an O vacancy holding two H in amorphous In-Ga-Zn oxide (In:Ga:Zn = 10:1:1) (EF at the conduction band edge, referenced to half the total energies of O2 and H2) was studied in r2SCAN meta-GGA (remark: a learned potential made the glass; not checked against measurements), where its standard deviation over sites of the formation energy (charge +2) equals 0.45 eV and its standard deviation over sites of the formation energy (charge 0) equals 0.46 eV. the O-site N dopant in a-InGaZnO4 (3 K/ps quench) (EF at the conduction band edge, referenced to half the total energies of N2 and O2) was studied in HSE06 (relaxed in HSE06) (remark: a learned potential made the glass; not checked against measurements, and a related check on crystals missed), where its standard deviation over sites of the formation energy (charge +1) equals 0.37 eV, its standard deviation over sites of the formation energy (charge 0) equals 0.20 eV and its standard deviation over sites of the formation energy (charge -1) equals 0.28 eV. a-InGaZnO (In:Ga:Zn = 1:3:2) with one O atom replaced by F (EF at the conduction band edge, referenced to half the total energies of F2 and O2) was studied in HISS (remark: a learned potential made the glass; not checked against measurements), where its standard deviation over sites of the formation energy (charge +1) equals 0.48 eV. a-InGaZnO (In:Ga:Zn = 5:1:6) with one O atom replaced by F (EF at the conduction band edge, referenced to half the total energies of F2 and O2) was studied in DD-PBE0 (remark: a learned potential made the glass; not checked against measurements; some sites trap no further electrons), where its standard deviation over sites of the formation energy (charge +1) equals 0.28 eV. Cl on O's site in amorphous In-Ga-Zn oxide (In:Ga:Zn = 1:2:1) (Fermi level at the conduction band minimum, against ½Cl2 and ½O2) was studied in DD-PBE0 (remark: a learned potential made the glass; not checked against measurements; some of its traps are shallow in r2SCAN, and may ionise in a larger cell), where its standard deviation over sites of the formation energy (charge -1) equals 0.62 eV. Within r2SCAN meta-GGA, N on O's site in amorphous In-Ga-Zn oxide (In:Ga:Zn = 4:2:3) (Fermi level at the conduction band minimum, against ½N2 and ½O2) (remark: a learned potential made the glass; not checked against measurements, and a related check on crystals missed; a single hole may be bound too weakly) is found to have a standard deviation over sites of the formation energy (charge 0) of 0.18 eV. V_O in a-In-Ga-O (In:Ga = 3:1) (Fermi level at the conduction band edge, relative to ½O2) was studied in HSE06 (relaxed in HSE06) (remark: a learned potential made the glass; not checked against measurements), where its standard deviation over sites of the formation energy (charge +2) equals 0.57 eV. Within HISS, V_O in a-In-Zn-O (In:Zn = 1:2) (Fermi level at the conduction band edge, relative to ½O2) (remark: a learned potential made the glass; not checked against measurements) is found to have a standard deviation over sites of the formation energy (charge +2) of 0.72 eV. Within HSE06 (relaxed in HSE06), interstitial O in amorphous In-Ga-Zn oxide (In:Ga:Zn = 3:1:2) (Fermi level at the conduction band minimum, against ½O2) (remark: a learned potential made the glass; not checked against measurements, and a related check on crystals missed) is found to have a standard deviation over sites of the formation energy (charge 0) of 0.25 eV, a standard deviation over sites of the formation energy (charge -1) of 0.24 eV and a standard deviation over sites of the formation energy (charge -2) of 0.26 eV. Within HSE06 hybrid DFT, a-InGaZnO (In:Ga:Zn = 4:1:1) with one O atom replaced by Cl (EF at the conduction band edge, referenced to half the total energies of Cl2 and O2) (remark: a learned potential made the glass; not checked against measurements; some sites trap no further electrons) is found to have a standard deviation over sites of the formation energy (charge +1) of 0.44 eV. chlorine incorporated in place of oxygen in an amorphous In-Zn-O network (In-to-Zn ratio of 1 to 1) (EF at the conduction band edge, referenced to half the total energies of Cl2 and O2) was studied in HSE06 (relaxed in HSE06) (remark: a learned potential made the glass; not checked against measurements; the sites that gave a value needn't be typical; some sites trap no further electrons; some of its traps are shallow in r2SCAN, and may ionise in a larger cell), where its standard deviation over sites of the formation energy (charge -1) equals 0.82 eV. Within r2SCAN meta-GGA, interstitial O in amorphous In-Zn oxide (In:Zn = 2:1) (Fermi level at the conduction band minimum, against ½O2) (remark: a learned potential made the glass; not checked against measurements, and a related check on crystals missed) is found to have a standard deviation over sites of the formation energy (charge 0) of 0.19 eV and a standard deviation over sites of the formation energy (charge -2) of 0.21 eV. F on O's site in amorphous In-Zn oxide (In:Zn = 1:5) (Fermi level at the conduction band minimum, against ½F2 and ½O2) was studied in r2SCAN meta-GGA (remark: a learned potential made the glass; not checked against measurements), where its standard deviation over sites of the formation energy (charge +1) equals 0.33 eV. Within HSE06 hybrid DFT, interstitial H in amorphous In-Ga-Zn oxide (In:Ga:Zn = 1:4:1) (Fermi level at the conduction band minimum, against ½H2) (remark: a learned potential made the glass; not checked against measurements) is found to have a standard deviation over sites of the formation energy (charge +1) of 0.27 eV and a standard deviation over sites of the formation energy (charge -1, counting only the hydride at -1) of 0.41 eV. oxygen vacancy in amorphous indium–gallium–zinc oxide (In:Ga:Zn atomic ratio 3:1:1) (Fermi level at the conduction band edge, relative to ½O2) was studied in HISS (remark: a learned potential made the glass; not checked against measurements; some of its traps are shallow in r2SCAN, and may ionise in a larger cell), where its standard deviation over sites of the formation energy (charge 0) equals 0.50 eV. an O vacancy holding one H in amorphous In-Ga-Zn oxide (In:Ga:Zn = 2:3:1) (Fermi level at the conduction band minimum, against ½O2 and ½H2) was studied in HSE06 hybrid DFT (remark: a learned potential made the glass; not checked against measurements; some of its traps are shallow in r2SCAN, and may ionise in a larger cell), where its standard deviation over sites of the formation energy (charge -1) equals 0.58 eV. Within HSE06 hybrid DFT, fluorine incorporated in place of oxygen in an amorphous In-Ga-O network (In-to-Ga ratio of 1 to 5) (EF at the conduction band edge, referenced to half the total energies of F2 and O2) (remark: a learned potential made the glass; not checked against measurements) is found to have a standard deviation over sites of the formation energy (charge +1) of 0.46 eV. a-In-Ga-Zn-O (In:Ga:Zn = 1:1:2) containing an O_i defect (Fermi level at the conduction band edge, relative to ½O2) was studied in DD-PBE0 (remark: a learned potential made the glass; not checked against measurements, and a related check on crystals missed), where its standard deviation over sites of the formation energy (charge 0) equals 0.20 eV and its standard deviation over sites of the formation energy (charge -2) equals 0.44 eV. Within HISS, an O vacancy holding one H in amorphous In-Ga-Zn oxide (In:Ga:Zn = 3:2:1) (Fermi level at the conduction band minimum, against ½O2 and ½H2) (remark: a learned potential made the glass; not checked against measurements) is found to have a standard deviation over sites of the formation energy (charge +1) of 0.30 eV. Within HISS, an O vacancy filled by one H in amorphous In-Ga-Zn oxide, In:Ga:Zn atomic ratio 2:1:3 (EF at the conduction band edge, referenced to half the total energies of O2 and H2) (remark: a learned potential made the glass; not checked against measurements) is found to have a standard deviation over sites of the formation energy (charge +1) of 0.42 eV. interstitial O in amorphous In-Zn oxide (In:Zn = 1:3) (Fermi level at the conduction band minimum, against ½O2) was studied in r2SCAN meta-GGA (remark: a learned potential made the glass; not checked against measurements, and a related check on crystals missed), where its standard deviation over sites of the formation energy (charge 0) equals 0.12 eV and its standard deviation over sites of the formation energy (charge -2) equals 0.26 eV. interstitial H in amorphous In-Zn oxide (In:Zn = 5:1) (Fermi level at the conduction band minimum, against ½H2) was studied in DD-PBE0 (remark: a learned potential made the glass; not checked against measurements), where its standard deviation over sites of the formation energy (charge +1) equals 0.26 eV and its standard deviation over sites of the formation energy (charge -1, counting only the hydride at -1) equals 0.36 eV. Within HSE06 (relaxed in HSE06), chlorine incorporated in place of oxygen in an amorphous In-Ga-O network (In-to-Ga ratio of 2 to 1) (EF at the conduction band edge, referenced to half the total energies of Cl2 and O2) (remark: a learned potential made the glass; not checked against measurements; some sites trap no further electrons) is found to have a standard deviation over sites of the formation energy (charge +1) of 0.31 eV. an O vacancy filled by one H in amorphous In-Ga-Zn oxide, In:Ga:Zn atomic ratio 2:1:1 (EF at the conduction band edge, referenced to half the total energies of O2 and H2) was studied in r2SCAN meta-GGA (remark: a learned potential made the glass; not checked against measurements), where its standard deviation over sites of the formation energy (charge +1) equals 0.37 eV. Within HSE06 hybrid DFT, interstitial Cl in amorphous In-Ga-Zn oxide (In:Ga:Zn = 2:2:1) (Fermi level at the conduction band minimum, against ½Cl2) (remark: a learned potential made the glass; not checked against measurements) is found to have a standard deviation over sites of the formation energy (charge -1) of 0.55 eV. fluorine incorporated in place of oxygen in an amorphous In-Ga-O network (In-to-Ga ratio of 1 to 2) (EF at the conduction band edge, referenced to half the total energies of F2 and O2) was studied in HSE06 (relaxed in HSE06) (remark: a learned potential made the glass; not checked against measurements; some sites trap no further electrons), where its standard deviation over sites of the formation energy (charge +1) equals 0.35 eV. fluorine incorporated in place of oxygen in an amorphous In-Ga-O network (In-to-Ga ratio of 1 to 1) (EF at the conduction band edge, referenced to half the total energies of F2 and O2) was studied in HSE06 hybrid DFT (remark: a learned potential made the glass; not checked against measurements; some sites trap no further electrons), where its standard deviation over sites of the formation energy (charge +1) equals 0.26 eV. a-In-Ga-Zn-O (In:Ga:Zn = 2:1:2) containing an H_i defect (Fermi level at the conduction band edge, relative to ½H2) was studied in HSE06 hybrid DFT (remark: a learned potential made the glass; not checked against measurements), where its standard deviation over sites of the formation energy (charge +1) equals 0.23 eV and its standard deviation over sites of the formation energy (charge -1, counting only the hydride at -1) equals 0.30 eV. Cl on O's site in amorphous In2O3 (Fermi level at the conduction band minimum, against ½Cl2 and ½O2) was studied in HSE06 (relaxed in HSE06) (remark: a learned potential made the glass; not checked against measurements; some sites trap no further electrons), where its standard deviation over sites of the formation energy (charge +1) equals 0.50 eV. a substitutional H on an O site in amorphous gallium zinc oxide (Ga/Zn = 1/5) (EF at the conduction band edge, referenced to half the total energies of O2 and H2) was studied in r2SCAN meta-GGA (remark: a learned potential made the glass; not checked against measurements), where its standard deviation over sites of the formation energy (charge +1) equals 0.42 eV. Within HISS, a-In-Ga-Zn-O (In:Ga:Zn = 5:1:3) containing an O_i defect (Fermi level at the conduction band edge, relative to ½O2) (remark: a learned potential made the glass; not checked against measurements, and a related check on crystals missed) is found to have a standard deviation over sites of the formation energy (charge 0) of 0.22 eV and a standard deviation over sites of the formation energy (charge -2) of 0.45 eV. an O vacancy in amorphous In-Ga-Zn oxide (In:Ga:Zn = 1:3:6) (Fermi level at the conduction band minimum, against ½O2) was studied in r2SCAN meta-GGA (remark: a learned potential made the glass; not checked against measurements), where its standard deviation over sites of the formation energy (charge +2) equals 0.61 eV.